Computed values

(001) α-MoSi2 surface (I4/mmm, no. 139), 15.7 Å film
functional: r2SCAN
work function: 4.6 eV
lab value: MoSi2 (I4/mmm): work function 4.5 eV

Zr2Fe (I4/mcm), (101) surface, 8.3 Å film
functional: PBEsol
work function: 3.8 eV

Si3C2Ge (I-4m2), (100) surface, 9.8 Å film
functional: PBEsol
work function: 4.5 eV

rock-salt HfN (Fm-3m), (001) surface, 20.4 Å film
functional: PBEsol
work function: 2.4 eV
lab value: HfN (Fm-3m): work function 3.7 eV

C1 V2, (10-10) slab, about 10 Å thick, with W for the outermost V
functional: optB86b-vdW
work function: 4.3 eV

(100) As2 Co1 K1 Mn1 surface (I-4m2, no. 119), 7.6 Å film
functional: PBEsol
work function: 3.8 eV

(110) Au1 In4 surface (Ccce, no. 68), 8.6 Å film
functional: PBEsol
work function: 3.8 eV

rutile-type PdF2 (P42/mnm), (100) surface, 9.6 Å film
functional: PBEsol
work function: 6.7 eV

Pt2GeSi, (001) film, about 7 Å thick (on the ordered crystal's own axes), with Sn for the outermost Ge
functional: r2SCAN+rVV10
work function: 4.8 eV

(11-20) Au6 Cu1 surface (R-3m, no. 166), 4.4 Å film
functional: PBE
work function: 5.0 eV

In, (0001) slab, about 14 Å thick, with Cu for the outermost In
functional: LDA
work function: 4.4 eV

Sn, (100) slab, about 9 Å thick, with Al for the outermost Sn
functional: PBE
work function: 4.1 eV